Simulation summary

Task: estimate the DFT (r2SCAN) result for orthorhombic TiCoP [Pnma].
Answer: real part of the dielectric function at 633 nm 1.6 and imaginary permittivity ε″ at 633 nm 26

Q: What does DFT (r2SCAN) give for BaMg2Ga [P4/nmm]?
A: The real part of the dielectric function at 633 nm is -7.6 and the imaginary permittivity ε″ at 633 nm is 21.

Q: What does DFT (r2SCAN) give for monoclinic Ag5Au5Ga2 [C2/m]?
A: The real part of the dielectric function at 633 nm is -18 and the imaginary permittivity ε″ at 633 nm is 10.

Task: estimate the DFT (r2SCAN) result for inverse perovskite Ca3TlN.
Answer: real part of the dielectric function at 633 nm 1.8 and imaginary permittivity ε″ at 633 nm 5.3